Computed values

Crystal, Symmetry, System, Theory, Remark, Result, observed
LaRu3GeSi, #188, "As(Ge), doped with 25% arsenic", GGA-PBEsol, doubtful: the cell's symmetry or starting geometry may have kept it from a lower structure, lattice constant a 5.623 Å; lattice constant c 7.352 Å; mean distance from the doped site to its 6 nearest neighbours 2.457 Å; change in volume per atom 0.455 %, -
AlCu, #166, -, GGA-PBE, -, lattice constant a 2.783 Å; lattice constant c 12.37 Å, -
InAlN2, I-42d, "Sn substituting for In, 1 in 8", r²SCAN, -, lattice constant a 4.713 Å; lattice constant c 9.222 Å; mean distance from the doped site to its 4 nearest neighbours 2.126 Å; change in volume per atom 0.666 %, -
HgZn4SeS2Te2, #160, -, GGA-PBEsol, "doubtful: the k-mesh, or the interpolation on it, may be too coarse", lattice constant a 4.124 Å; lattice constant c 50.16 Å; density 5.802 g/cm³; mean distance to the nearest neighbour 2.447 Å; mean distance from Se to its 4 nearest neighbours 2.479 Å; mean distance from S to its 4 nearest neighbours 2.416 Å, -
RuIrPtNiAl4, Pmmm, -, GGA-PBEsol, -, lattice constant a 3.020 Å; lattice constant b 5.811 Å; lattice constant c 5.959 Å, -
BiSbSe3, Pnma, -, GGA-PBE, -, lattice constant a 12.63 Å; lattice constant b 4.096 Å; lattice constant c 11.61 Å; density 6.278 g/cm³; mean distance to the nearest neighbour 2.730 Å; shortest distance between two atoms 2.620 Å, -
Ba2ZrTiO6, Fm-3m, "La substituting for Ba, 1 in 8", GGA-PBEsol, -, lattice constant a 8.130 Å; mean distance from the doped site to its 12 nearest neighbours 2.788 Å; change in volume per atom -0.593 %, -
CaCrF4, I4/mcm, "H substituting for F, 1 in 16", r²SCAN, -, lattice constant a 5.424 Å; lattice constant c 10.55 Å; mean distance from the doped site to its nearest neighbour 1.758 Å; change in volume per atom -0.556 %, -
fluorite-type AuIn2, -, "Cd(In), 1 of 16 replaced", r²SCAN, -, lattice constant a 6.569 Å; mean distance from the doped site to its 4 nearest neighbours 2.862 Å; change in volume per atom -0.117 %, -
NiCuAl2, #123, -, GGA-PBEsol, -, lattice constant a 2.896 Å; lattice constant c 5.853 Å; density 5.961 g/cm³; mean distance to the nearest neighbour 2.499 Å; shortest distance between two atoms 2.481 Å, -
germanium(II) sulfide, #160, -, GGA-PBEsol, -, lattice constant a 3.759 Å; lattice constant c 9.398 Å; density 4.535 g/cm³; mean distance to the nearest neighbour 2.566 Å; shortest distance between two atoms 2.566 Å, GeS (amorphous): density 3.31 g/cm³ (freshly precipitated powder)
Hf7ZrCN7, #1, "Cl(N) (site 4 of 7), 1 of 14 replaced", r²SCAN, -, lattice constant a 3.185 Å; lattice constant b 5.516 Å; lattice constant c 11.50 Å; mean distance from the doped site to its 6 nearest neighbours 2.481 Å; change in volume per atom 2.982 %, -
SnSiGe, #8, -, GGA-PBE, -, lattice constant a 13.89 Å; lattice constant b 4.206 Å; lattice constant c 5.972 Å; density 4.615 g/cm³; mean distance to the nearest neighbour 2.497 Å; β of the conventional cell 115.1 °, -
Y2PtNiBi2, #160, "Ag(Ni), 1 of 4 replaced", GGA-PBE, -, lattice constant a 4.724 Å; lattice constant c 23.18 Å; mean distance from the doped site to its 8 nearest neighbours 2.965 Å; change in volume per atom 2.558 %, -
ZnGeN2, R3m, "O substituting for N (next to 1 Ge and 3 Zn), under -0.8% of biaxial strain in the (0001) plane (on the ordered crystal's own axes), 1 in 14", GGA-PBEsol, -, lattice constant a 3.158 Å; lattice constant c 15.86 Å; mean distance from the doped site to its 4 nearest neighbours 1.996 Å; change in volume per atom 0.283 %, -
In6PAs5, #6, -, r²SCAN, -, lattice constant a 7.441 Å; lattice constant b 4.297 Å; lattice constant c 10.52 Å, -
ordered In0.25Ga0.75Te, #156, -, PBE+D3(BJ), -, lattice constant a 4.138 Å; lattice constant c 16.80 Å, -
ZrTiGe2Si2, #5, "Al(Si) (10-fold site), doped with 12.5% aluminum", GGA-PBEsol, -, lattice constant a 5.032 Å; lattice constant b 8.589 Å; lattice constant c 5.094 Å; mean distance from the doped site to its 10 nearest neighbours 2.809 Å; change in volume per atom 0.898 %, -
GeSb2Se2Te2, #160, "Ga(Ge), 1 of 4 replaced", rev-vdW-DF2, -, lattice constant a 4.159 Å; lattice constant c 39.81 Å; mean distance from the doped site to its 6 nearest neighbours 2.972 Å; change in volume per atom -0.330 %, -
Zn2PBr, #160, "+1% biaxial strain in the (0001) plane, indexed on the ordered cell", GGA-PBE, -, lattice constant a 4.025 Å; lattice constant c 21.93 Å, -
TaMoCN, #160, "B(C), 1 of 7 replaced", GGA-PBEsol, -, lattice constant a 3.107 Å; lattice constant c 15.33 Å; mean distance from the doped site to its 6 nearest neighbours 2.202 Å; change in volume per atom 0.334 %, -
Hf2ZrCN2, #156, -, r²SCAN, -, lattice constant a 3.248 Å; lattice constant c 7.945 Å, -
Sn3STe2, P-3m1, -, GGA-PBEsol, -, lattice constant a 4.320 Å; lattice constant c 10.49 Å, -
boron nitride, #119, "S(N), -2% (001) epitaxial strain, dopant fraction 1/16", GGA-PBE, -, lattice constant a 2.511 Å; lattice constant c 3.759 Å; mean distance from the doped site to its 4 nearest neighbours 1.787 Å; change in volume per atom 2.827 %, -